Computed values

At the r2SCAN+rVV10 with HSE06 band edges level, fluorine incorporated on the selenium sublattice in ordered Mg0.25Cd0.5Zn0.25Se (I-4) shows a (+1/-1) level relative to the valence band maximum of 1.75 eV and a (+1/-1) level's depth below the conduction band minimum of 0.48 eV.
According to r2SCAN+rVV10, the (110) surface of TlSnPS4 (Pna21) (ending in Tl over S) has a surface formation energy of 0.24 J/m².
At the HSE06 level, a (101) slab of reidite (zirconium orthosilicate) (top layer ZrO, then O, from the bulk band edges) shows an electron affinity of 1.28 eV.
According to r²SCAN, the (01-12) surface of Sr7Ru6O21 (R3) (ending in SrO (out of SrO2) over O (out of SrO2) and Ru) has a work function Φ of 3.77 eV.
At the r2SCAN+rVV10 with HSE06 band edges level, an indium-site vacancy in InSiSe3 (P-31m) (remark: further charges may be stable) shows a (+3/+1) level relative to the valence band maximum of 0.35 eV, a (+3/+1) level's depth below the conduction band minimum of 1.29 eV, a (+1/-1) level relative to the valence band maximum of 0.70 eV, a (+1/-1) level's depth below the conduction band minimum of 0.93 eV, a (-1/-2) level relative to the valence band maximum of 0.74 eV and a (-1/-2) level's depth below the conduction band minimum of 0.89 eV.
At the r2SCAN+rVV10 level, a (01-12) slab of BiInTe2 (R3m) (top layer Te, then Bi, Te and In and, on the other side, top layer In, then Te) shows a surface energy averaged over both terminations of 0.40 J/m² and an average of the principal surface stresses (mean of both faces, tension positive) of 0.2 N/m.
According to r2SCAN with HSE06 band edges, silicon incorporated on the gallium sublattice in ordered Sc0.25Ga0.75N (Cm) (2a (0.5, 0, 0.49), allowed μi giving the lowest defect ΔHf) has a formation energy with the Fermi level at midgap of -0.84 eV.
At the HSE06 level, the (10-17) surface of SbSiTe3 (R-3) (ending in Te over Te (out of SiTe), Si (out of SiTe), Sb, Te and Te, from the bulk band edges) shows an electron affinity of 3.99 eV.
According to r2SCAN+U, a (021) slab of Mn2Nb2O7 (C2/m) (top layer O, then O) has a surface formation energy of 0.69 J/m².
According to r²SCAN, the (01-12) surface of corundum-type In2O3 (R-3c) (ending in O over In, from the bulk band edges) has an IP of 6.54 eV. Experiment gives In2O3 (Ia-3) an ionisation energy of 8.15 eV.
At the r2SCAN+rVV10 with HSE06 band edges level, a palladium interstitial in zinc-blende indium(III) phosphide (F-43m) (in the growth regime where the defect forms most readily) (remark: further charges may be stable) shows a formation energy with the Fermi level at midgap of 1.63 eV.
According to HSE06, the aluminum–vacancy pair (Al_Ge–V_Ge) in diamond-cubic germanium has a pair binding energy (isolated defects minus complex) for Fermi level at the conduction band minimum of 0.47 eV.